DFT results

hexagonal La2RhAsTe [P63/mmc, #194] was studied in PBE, where its net magnetic moment μ equals 0.00 μ_B/atom.

Within PBE, L12 ZrIr3 is found to have a net magnetic moment μ of 0.00 μ_B/atom.